First-principles data

crystal, symmetry, functional, calculated E_g (direct) [eV]
Na3Mg3As2P, P4/nmm, HSE06 hybrid DFT, 1.92
LiMgAlH6, P-421m, r2SCAN meta-GGA, 4.54
Ba2AuP, I41/amd, r2SCAN meta-GGA, 0.96
S5O8Cl6, C2, r²SCAN+D4, 2.69